Task: estimate the r²SCAN-D4//ωB97X-D3(BJ) result for the gas-phase ligand exchange Ga(CH3)3 + TiCl4 → Ga(CH3)2Cl + Ti(CH3)Cl3 (remark: not checked against measurements; a lower saddle may exist).
Answer: relative enthalpy ΔH of the singlet TS in step 1 of 2 at 298 K (separated reactants as zero) 0.3 kJ mol⁻¹

Q: What does HSE06 on r²SCAN+rVV10 geometries give for m-HfO2 (P21/c) with Si on 6.25% of cation sites, dopants filling adjacent cation planes in turn normal to the polar-phase b axis (stress-free, Hf30Si2O64 cell) (remark: not checked against measurements)?
A: The highest occupied electronic level measured from that of the polar Pca2_1 structure, with energies lined up at the anions is 0.06 eV and the CBM position referenced to the CBM of the polar Pca21 phase, using anion alignment is -0.23 eV.

Q: What does transition-state theory on rev-vdW-DF2//r²SCAN+rVV10 give for the reaction OH* + pyrrole → NC4H4* + H2O on amorphous SiO2 with 4.1 OH per nm² (1.45 nm² cell, gas at 10 Pa) (remark: this method missed its lab check on sticking probabilities; an approximate top, which may be no true saddle; one patch of a glass that a learned potential made; the adsorbed and transition states count from slightly different forms of the surface; the slab has a lower form)?
A: The base-10 logarithm of the per-site net rate in s⁻¹ at 150 °C, assuming no competing reactions is -9.7, the base-10 logarithm of the per-site net rate in s⁻¹ at 250 °C, assuming no competing reactions is -7.9, the base-10 logarithm of the per-site net rate in s⁻¹ at 350 °C, assuming no competing reactions is -6.7 and the base-10 logarithm of the per-site net rate in s⁻¹ at 450 °C, assuming no competing reactions is -5.8.

Task: estimate the r²SCAN+rVV10 result for a free-standing (001) film of 8 cation layers cut from polar orthorhombic (Pca21) Hf0.5Zr0.5O2 (polar axis c, Hf and Zr in alternate planes, 1×2 cell, with 1 × (O²⁻ added on the positive face and O²⁻ taken off on the negative face) per 53 Å² cell) (remark: not checked against measurements).
Answer: interplanar spacing of cation planes 7 and 8, indexed from the surface the polarization points toward 2.550 angstrom

Q: What does PBEsol on rescaled r²SCAN geometries give for a freestanding NW (wire axis ∥ [110], D = 0.55 nm) of Al3Sc (scandium trialuminide) [Pm-3m, cubic] (8 atoms per repeat, as Al6Sc2) (remark: not checked against measurements)?
A: The energy per atom relative to the bulk crystal at 0 K is 1.209 eV atom⁻¹ and the excess energy per unit nominal surface area at 0 K is 1.57 J m-2.

Q: What does LAK on r²SCAN geometries give for an In atom (bonded to 6 O at 2.10 to 2.46 Å) in amorphous 2:1:2 indium-gallium-zinc oxide (defect-free, quenched sample 2) (remark: such values missed their lab check, which had only other elements; a learned potential made the glass)?
A: The ¹¹⁵In quadrupolar coupling constant C_Q is 273 MHz.

Q: What does CCSD(T)//ωB97X-D3(BJ) give for the gas-phase dissociative ionization e⁻ + SeO2F → SeO2⁺ + F + 2 e⁻ (remark: not checked against measurements)?
A: The thermochemical threshold at 0 K is 13.42 eV.

Q: What does r²SCAN-D4//ωB97X-D3(BJ) give for the gas-phase dissociative electron attachment e⁻ + PH2(NEtMe) → PH2⁻ + NEtMe (remark: not checked against measurements)?
A: The thermochemical threshold at 0 K is 1.32 eV.

Task: estimate the HSE06 result for cation–anion codoped Pca2₁ Hf0.5Zr0.5O2 (V on 12.5% of cation sites, N on 6.25% of anion sites) (stress-free, one quasi-random Hf14Zr14V4O60N4 cell) (remark: not checked against measurements; the polar phase is strongly distorted).
Answer: unit-cell dimension a 5.330 angstrom, lattice constant b 5.007 angstrom and cell length c 5.070 angstrom

Task: estimate the r²SCAN+rVV10 result for anatase TiO2 co-doped with 1 Mg and 1 W on Ti sites per 8 formula units (lowest arrangement found, stress-free, space group P-42m, the ideal anatase cell's axes a ≤ b) (remark: this method missed its lab check).
Answer: frequency of the a-polarised soft phonon 215 cm-1, soft-mode frequency (E ∥ b) 215 cm-1, soft-mode frequency along the c axis 351 cm-1, relative contribution of the soft mode to the lattice dielectric constant along a 0.27, soft-mode fraction of the ionic dielectric constant along b 0.27 and soft-mode share of the c-axis lattice permittivity 0.88

Q: What does PBE0-D3(BJ)//ωB97X-D3(BJ) give for electron-impact ion-pair formation from gas-phase YI2(OH) yielding YI2⁺ and OH⁻ (remark: not checked against measurements)?
A: The thermochemical threshold at 0 K is 10.31 eV.

Task: estimate the harmonic transition-state theory on r²SCAN+rVV10//rev-vdW-DF2 result for CNH(ads) → CN(ads) + H(ads) on Ti5Si3(0001) with mixed Si/Ti termination (remark: the same calculation in rev-vdW-DF2 missed its lab check on barriers; run without spin, with rev-vdW-DF2's change with spin added; the program warned about an electronic state).
Answer: log10 of the rate constant of the forward reaction in s⁻¹ at 200 °C 4.1, log10 of the rate constant of the forward reaction in s⁻¹ at 300 °C 5.8, log10 of the rate constant of the forward reaction in s⁻¹ at 400 °C 7.0 and 300 °C reverse rate constant per site at unit coverages, log10(k/s⁻¹) -6.5

Task: estimate the r²SCAN + T-matrix and Boltzmann transport result for B at an interstitial site in wurtzite aluminum nitride [P6_3mc, hexagonal] (charge +1, no free-carrier scattering, 1e20 defects/cm³) (remark: this method missed its lab check on dopants that give free carriers; the defect's scattering is probably a little low).
Answer: lattice thermal conductivity perpendicular to the c axis at 300 K 167 W m-1 K-1 and c-axis lattice thermal conductivity κL at 300 K 154 W m-1 K-1

Task: estimate the PBEsol ΔSCF on r²SCAN geometries result for Ag on the Zn site adjacent to S on the O site in wurtzite zinc oxide (charge -1, atom: S with 3 Zn at 2.22 to 2.23 Å and 1 Ag at 2.45 Å, part of the defect) (remark: such values missed their lab check, which had only other elements).
Answer: S 2p core-level shift with respect to S_O in the 0 charge state -0.64 eV

Task: estimate the optB88-vdW//rev-vdW-DF2 result for atomic boron on the aluminum-terminated (110) face of γ-TiAl (remark: the same calculation in rev-vdW-DF2 missed its lab check).
Answer: reaction energy of formation from gaseous BH3 and gaseous H2 -0.32 eV

Task: estimate the r2SCAN result for an O atom (bonded to 1 In and 3 Zn; 2.98 Å from the defect) at an O vacancy (charge +2; the missing O was bonded to 2 In and 1 Zn; nearest metals In at 2.1 Å, Zn at 2.2 Å, In at 2.3 Å, Zn at 2.9 Å and In at 2.9 Å) in amorphous InZnO_x (In/Zn = 1/1) (remark: such values missed their lab check; a learned potential made the glass).
Answer: ¹⁷O C_Q -2.21 MHz and quadrupole asymmetry parameter η 0.24